[PBEsol] CsBiSeTe in Pmm2, #25: formation energy = -0.40 eV/atom